Calculated properties

a-MoO$_3$ with 4.1 OH/nm² (Mo native oxide model), reaction O-[C3H9Si]* + HfCl4 → O-HfCl3* + [C3H9Si]Cl at a full inhibitor layer of (dimethylamino)trimethylsilane (bound by SiMe3(NMe2) + H* → SiC3H9* + C2H7N; 2.7 per nm²), slab cell with a surface area of 1.46 nm²; optB88-vdW//r²SCAN+rVV10 (remark: not checked against measurements; one patch of a glass that a learned potential made); ΔE, separated reactants → adsorbed products 0.46 eV; reaction energy to the fully separated products, referenced to the separated reactants 0.23 eV
splitting of chemisorbed SiHCl into adsorbed SiCl and a hydrogen adatom on Si-terminated TaSi$_2$(10$\bar{1}$2); RPBE//rev-vdW-DF2; barrier height from the adsorbed reactant to the transition state 0.01 eV
gaseous GaMe2(SMe); PBE0-D3(BJ); Ga-C bond length (central atom to ligand) 1.952 Å; Ga-S bond length (central atom to ligand) 2.198 Å; intrinsic atomic orbital charge on the central Ga 0.78 e; atoms-in-molecules (AIM) charge of the central Ga atom 1.28 e
CuAl$_2$ (copper dialuminide) [I4/mcm], B at a vacancy trap on the Cu sublattice, B adjacent to 2 Cu and 8 Al; DFT (r2SCAN) (remark: rough, from a coarse k-mesh); defect relaxation volume -7.8 Å³
A-type lanthanum sesquioxide, point defect N$_{\mathrm{O}}$, at the 1a Wyckoff position, nearest neighbours 6 La + 6 O, d$_{avg}$ = 2.94 Å, Δμ$_i$ = 0 for all exchanged species, referenced to the pure elements; r²SCAN with HSE06 band edges (remark: not checked against measurements); defect formation energy E^f for a mid-gap Fermi level 4.92 eV; stable charge state q at midgap E$_F$ -1 e
gadolinium-doped tetragonal HfO$_2$ (space group P42/nmc) with Gd on 6.25% of its cation sites and compensating vacancies on 1.56% of its O sites, epitaxially strained to the (001) plane of the polar phase at -1% biaxial strain, in its own lowest-energy orientation, single Hf$_{30}$Gd$_2$O$_{63}$ SQS; DFT (LDA) (remark: the same calculation in r2SCAN+rVV10 missed its lab check; functionals disagree widely); mean static relative permittivity at constant strain 43.6; static ε$_{zz}$ at fixed strain, z along the film normal and the fourfold axis normal to z 54.9; smallest principal component of the clamped static dielectric tensor 21.0; middle principal static relative permittivity at fixed strain 45.1; largest principal static relative permittivity ε^S 64.8
a-SiO$_2$ slab with 4.1 surface OH per nm², reaction O-H* + SiMe2(nBu)(NMe2) → O-SiMe2(nBu)* + HNMe2 (SiMe2(nBu)(NMe2) = butyl(dimethylamino)dimethylsilane), at a gas pressure of 10 Pa, in a 1.45 nm² simulation cell; transition-state theory on rev-vdW-DF2//r²SCAN+rVV10 (remark: this method missed its lab check on sticking probabilities; one patch of a glass that a learned potential made; the slab has a lower form; with estimated vibrations); log10(r$_{net}$ / s⁻¹) per site at 150 °C, competing reactions neglected 1.2; log10(r$_{net}$ / s⁻¹) per site at 250 °C, competing reactions neglected 0.3; log10(r$_{net}$ / s⁻¹) per site at 350 °C, competing reactions neglected -0.4; log10(r$_{net}$ / s⁻¹) per site at 450 °C, competing reactions neglected -0.8
the gas-phase dissociative electron attachment e⁻ + guan → CH3CHNC(N(CH3)2)NCH(CH3)2⁻ + CH3, parent molecule: the neutral radical of the N,N'-diisopropyl-2-dimethylamidoguanidinato ligand; PBE0-D3(BJ)//ωB97X-D3(BJ) (remark: not checked against measurements); 0 K thermochemical limit for the reaction 1.00 eV
gaseous methoxo(methyl)bis(methylcyclopentadienyl)hafnium (Hf(MeCp)2Me(OMe)), Hf atom (bonded to O and 11 C), isolated molecule; r²SCAN+rVV10; r(Hf-O) 1.93 Å; shortest Hf-C bond distance 2.26 Å; longest Hf–C bond 2.55 Å
the gas-phase dissociative electron attachment e⁻ + tBuCOOH → CH3C(CH2)(CH3)C(O)OH⁻ (rearranged) + H, parent molecule: pivalic acid; CCSD(T)//ωB97X-D3(BJ) (remark: not checked against measurements); 0 K thermochemical limit for the reaction 1.28 eV
gas-phase reaction IrI2 → IrI + I; a collision-limit estimate on ωB97M(2)//PBE0-D3(BJ) (remark: not checked against measurements; spin-orbit coupling is treated only roughly); log10(k∞,max/s⁻¹) at 200 °C -14.6; log10(k∞,max/s⁻¹) at 300 °C -9.1; log10(k∞,max/s⁻¹) at 400 °C -5.3
Sc-doped wurtzite AlN with Sc on 41.7% of cation sites, filling adjacent (0001) planes one after another, stress-free conditions, Al$_{28}$Sc$_{20}$N$_{48}$ computational cell, 48 formula units reversing polarization by the lowest-barrier unconstrained path located; DFT-PBEsol (remark: not checked against measurements; its saddle is one of uniform reversal); transition-state energy for polarization switching, relative to the initial polar state 31.8 meV per formula unit
a 5-layer stack of WS2 in AbA BcB CaC AbA BcB stacking, sites lettered from the bottom, anions in capitals; HSE06 on r²SCAN+rVV10 geometries (remark: not checked against measurements); valence band maximum at the Γ point with respect to the top-surface vacuum level -5.604 eV; VBM weight on layer 1 from the bottom 2 %; VBM weight on layer 2 from the bottom 12 %; VBM weight on layer 3 from the bottom 33 %; VBM weight on layer 4 from the bottom 40 %; VBM weight on layer 5 from the bottom 14 %
a-InGaZnO$_4$ (cooling rate 270 K/ps), O atom (neighbours Zn at 1.87 Å (which has 4 O), Zn at 1.94 Å (4 O), In at 2.03 Å (5 O)), defect-free, melt-quenched sample 3; r²SCAN ΔSCF (remark: not checked against measurements; a learned potential made the glass); O 1s core-level binding energy shift relative to the O average in the defect-free film -1.09 eV
wurtzite GaN containing 8.33 at.% lanthanum relative to total cations, (0001) film, equibiaxial strain +1%, one SQS realization (Ga$_{44}$La$_4$N$_{48}$), single polarization domain; DFT-PBEsol (remark: the same calculation in r2SCAN+rVV10 missed its lab check); effective piezoelectric coefficient d$_{33}$,f of a clamped film along the film normal 3.47 pm/V
GaEt3 adsorbed on bare TiN(111), ending in Ti, associative (non-dissociative) adsorption at 1.08 nm⁻²; r²SCAN+rVV10 (remark: this method missed its lab check; the slab's magnetism is unchecked; the slab's magnetism is probably much exaggerated; at best metastable, as a reacted form is lower in r2SCAN+rVV10); adsorption energy (negative if bound) -2.67 eV
H-terminated Si(111) (one H per surface Si atom), band of the skeletal bend at Mo bonded to Cl, two O and Si (mixed with the motion of the slab's own bonds; Mo-Cl stretch of Cl bonded to Mo; one mode per cell) at the reacting site after the step Si-H* + MoO2Cl2 → Si-MoO2Cl* + HCl, A$_{cell}$ = 1.2 nm²; rev-vdW-DF2 (remark: not checked against measurements; the product may have lower forms; less sure, as it couples to atoms that were held); surface-normal component of the infrared intensity per cell 0.2 km/mol
a-HfO$_2$ slab with 6.7 surface OH per nm², reaction C3H9Si* + H2 → C3H10Si + H* at a full inhibitor layer of (dimethylamino)trimethylsilane (bound by SiMe3(NMe2) + H* → SiC3H9* + C2H7N; 2.5 per nm²), at a gas pressure of 10 Pa, in a 1.19 nm² simulation cell; transition-state theory on rev-vdW-DF2//r²SCAN+rVV10 (remark: r2SCAN+rVV10 missed its lab check on layers' densities and losses; one patch of a glass that a learned potential made; with estimated vibrations); log10(r$_{net}$ / s⁻¹) per site at 150 °C, competing reactions neglected -26.5; log10(r$_{net}$ / s⁻¹) per site at 250 °C, competing reactions neglected -21.1; log10(r$_{net}$ / s⁻¹) per site at 350 °C, competing reactions neglected -17.4; log10(r$_{net}$ / s⁻¹) per site at 450 °C, competing reactions neglected -14.7
substitutional C at a lattice site 4.5 Å below the stepped Rh(211) surface, structural relaxation displaces carbon from the site; r²SCAN+rVV10 on rescaled rev-vdW-DF2 geometries (remark: the same calculation in rev-vdW-DF2 missed its lab check on pure metals; the slab may have a lower magnetic state); substitutional defect formation energy (μ_C from gaseous CH$_4$ minus 2 H$_2$, μ_Rh from bulk solid Rh) 3.68 eV
Mo (molybdenum) [Im$\bar{3}$m], substitutional Au on the Mo site at the 1/2⟨111⟩ 71° mixed dislocation, b = 1/2⟨111⟩, ξ ∥ ⟨111⟩, (110) glide plane, defect repeated periodically every 8.1 Å along the line; RPBE on PBEsol geometries (remark: the same calculation in r2SCAN missed its lab check in other metals); E$_b$ to the dislocation, positive if attractive 1.02 eV
gas-phase dissociation MgH(NHMe) → MgH + NHMe; PBE0-D3(BJ)//ωB97X-D3(BJ) (remark: not checked against measurements); dissociation energy at 0 K 2.97 eV
amorphous InGaZnO_x (In/Ga/Zn molar ratio 2/1/2), Ga atom (bonded to 4 O at 1.82 to 1.86 Å), defect-free, melt-quenched sample 2; DFT (r2SCAN) (remark: such values missed their lab check; a learned potential made the glass); ⁷¹Ga quadrupole coupling constant (C_Q) 12.0 MHz; asymmetry parameter of the nuclear quadrupole interaction 0.59
Si-terminated NiSi$_2$(111) surface with one Si atom at 4.6 Å depth replaced by N, structural relaxation displaces nitrogen from the site; rev-vdW-DF2 (remark: this method missed its lab check on pure metals); substitutional impurity formation energy (μ_N set by gaseous NH$_3$ minus 3/2 H$_2$, μ_Si by bulk solid Si) 2.84 eV
gas-phase silylation Ir(acac)(cod) + Si2H6 → Ir(SiH3)(cod) + SiH3OC(CH3)(CHC(CH3)(O)), acac: acetylacetonate, cod: 1,5-cyclooctadiene; transition-state theory with Eckart tunneling on r²SCAN-D4//ωB97X-D3(BJ) (remark: not checked against measurements; a far lower saddle may exist); log10 k at 100 °C (high-pressure limit, k in cm³ molecule⁻¹ s⁻¹) -25.6; log10 k at 200 °C (high-pressure limit, k in cm³ molecule⁻¹ s⁻¹) -21.8; log10 k at 300 °C (high-pressure limit, k in cm³ molecule⁻¹ s⁻¹) -20.0; log10 k at 400 °C (high-pressure limit, k in cm³ molecule⁻¹ s⁻¹) -19.2
β-trisilicon tetranitride, Mg$_{\mathrm{Si}}$–V$_{\mathrm{N}}$ complex, charge-state-specific ground-state geometry; DD-r²SCAN (remark: not checked against measurements); lowest principal value of the force dipole tensor at defect charge q = -1, Fermi level at the top of the valence band (positive when it dilates the crystal) -2.1 eV; middle eigenvalue of the elastic dipole tensor, charge state -1, E$_F$ at the valence band maximum (positive for lattice expansion) 7.0 eV; P$_{max}$(q = -1, E$_F$ = E$_{VBM}$), largest eigenvalue of the elastic dipole tensor (positive = expansion) 12.0 eV
one Ag atom filling a single Mo vacancy 4.1 Å beneath the Si-terminated (110) facet of Mo$_3$Si; r²SCAN+rVV10 on rescaled rev-vdW-DF2 geometries (remark: the same calculation in rev-vdW-DF2 missed its lab check on pure metals); Ag_Mo defect formation energy with chemical potentials from solid Ag and solid Mo 2.97 eV
Sc-site Cl at the commensurate Al$_3$Sc(111)/TiN(111) heterointerface, Ti-terminated on the TiN side, areal solute density 1/0.87 nm⁻², commensurate 1:4 surface cells, θ = 0°, ε(TiN) = -3.4%, -3.4%; RPBE (remark: the same calculation in r2SCAN missed its lab check; an idealized interface, with no sites tried inside the TiN; the conductor would break within itself first); Δ(2γ_int) per solute atom in the Rice-Wang model, solute on the TiN fracture surface (negative = embrittling) -2.15 eV
Σ27 (552)[1-10] symmetric tilt grain boundary in bcc Nb; DFT (r2SCAN) (remark: not checked against measurements); separation work 3.66 J/m^2
Ruddlesden-Popper-type Sr$_2$HfO$_4$, stress-free, space group P42/ncm, the ideal Ruddlesden-Popper cell's axes a ≤ b, single domain at 0 K and fixed strain; r²SCAN+rVV10 with PBEsol's Born charges and ε∞ (remark: not checked against measurements); b-axis relative permittivity between −1 and +1 MV/cm 22.3; P(1 MV/cm) − P(0) along b 1.88 μC/cm2; ESD at 1 MV/cm along b 0.94 J/cm³
diamond-cubic Ge [Fd-3m], Sn on Ge's site next to interstitial H, net spin 1 μB at charge 0 and 0 μB at charge -1; HISS (remark: one charge is never the lowest (negative U); such barriers missed their lab check, and real ones can be far lower); electron capture barrier E$_b$ (classical, CCD, initial charge state q = 0) 0.55 eV; Marcus barrier for electron capture in charge state 0 0.57 eV; Marcus barrier height for hole trapping at the defect with charge -1 0.14 eV
an O vacancy in amorphous In-Zn oxide (In:Zn = 1:3), 153-atom sample no. 4; HISS + transition-state theory with r²SCAN prefactors (remark: a learned potential made the glass; not checked against measurements); activation energy for defect diffusion (charge +2, 100–400 °C) 1.18 eV; log10 of the frequency factor D$_0$ for diffusion in cm²/s, charge +2, 100–400 °C -2.3
CH$_3$CH$_2$CH$_2$CH$_3$(ads) on NiSi(111) with Ni/Si termination; rev-vdW-DF2; change in zero-point energy upon adsorption 0 eV; Bader net charge Q$_{ads}$ -0.05 e; ΔΦ (after minus before adsorption) at one adsorbate per 1.16 nm² -0.17 eV; highest harmonic vibrational frequency of the adsorbate 2999 cm-1